{"compound": "MgBe2S3", "space_group": "Cc", "system": "As at the S position", "method": "r2SCAN, against HSE06's band edges", "donor level below the CBM [eV]": 2.86, "acceptor energy level E_A measured from the top of the valence band [eV]": 2.00, "ionisation energy of the defect's deepest level with respect to the closer band edge [eV]": 2.00}
{"compound": "GdFeO3-type erbium aluminate", "method": "DFT-r2SCAN", "shear modulus [GPa]": 129, "E [GPa]": 324}
{"compound": "Ti4NiSi4", "space_group": "Pnma", "method": "DFT-r2SCAN", "atomic volume [Å^3/atom]": 14.0}
{"compound": "Rh2O3(II)-type gallium oxide(2 1 0) surface", "method": "DFT-r2SCAN", "E_vac − E_VBM [eV]": 7.72}
{"compound": "Pt3S4", "space_group": "R-3m", "method": "r2SCAN+rVV10", "E_form [eV atom⁻¹]": -0.38}
{"compound": "La2InO2(1 1 2) surface", "space_group": "I4/mmm", "system": "sites: 1", "method": "the study of adsorption in the RPA (on RPBE's orbitals and r2SCAN's structures)", "H adsorption energy (RPA) [eV]": -0.34}
{"compound": "LaCu2Sn2", "space_group": "P4/nmm", "method": "DFT-r2SCAN", "magnetic moment [μB per atom]": 0.00}
{"compound": "trigonal Cr5S6", "method": "DFT-r2SCAN", "E_form [eV atom⁻¹]": -0.98}
{"compound": "Cu16MnFe7Sn8Se32", "space_group": "I-42m", "method": "DFT-r2SCAN", "E_form [eV atom⁻¹]": -0.38}
{"compound": "CaPd2AsP", "space_group": "I4/mmm", "method": "DFT-r2SCAN", "minimum swap energy ΔE_swap over pairs of unlike atoms [eV]": 1.11}
{"compound": "InSbSe(0 0 1) surface", "space_group": "Pnma", "method": "r2SCAN+rVV10", "surface energy σ [J/m²]": 0.17}
{"compound": "L21 Ni2TaAl", "system": "neutral vacant Ni site", "method": "DFT-r2SCAN", "vacancy-induced change in total magnetic moment [μB]": 0.00}